Within revTPSS, an isolated sheet of ordered Mg0.5Cd0.5I2 is found to have an ionization potential of 6.50 eV.
A substitutional Mn impurity at the Hf site (site 2 of 2) in ordered Hf0.8Ti0.2C in No. 12 (1-in-12 replacement) was studied in DFT (PBEsol), where its density of states within about 0.4 eV of the Fermi level equals 0.190 states/eV per atom, its spin polarisation near the Fermi level equals 6.75 %, its net spin moment of the cell equals 2.486 μB and its largest spin moment on one atom equals 2.265 μB.
Within r2SCAN meta-GGA, BaSrTiHfO6 in No. 82 (remark: doubtful) is found to have a mean electron mass of 0.74 electron masses.
polar orthorhombic hafnium dioxide(1 0 0) in No. 29 (film 5.2 angstroms in thickness) was studied in DFT (PBE) (remark: doubtful: it includes the strain energy of another functional's geometry), where its surface energy equals 1.13 J/m².
Within PBE+D3(BJ), a neutral O vacancy in spinel CdIn2O4 in Fd-3m (28-atom cell, from the pure elements) is found to have a defect formation energy of 3.63 eV.
Within PET-MAD-S 1.6 (machine-learned potential), ordered Cd0.5Zn0.5Se in No. 156 is found to have a volume of 25.7 Å³ per atom.
fcc cobalt metal(1 1 0) (film 4.9 angstroms in thickness) was studied in DFT (PBEsol), where its work function equals 4.49 eV. As measured, Co (fcc, Fm-3m) has a work function of 5 eV.
WMoS2Se2 in No. 6 was studied in PBE+D3(BJ), where its volume equals 18.6 Å³ per atom.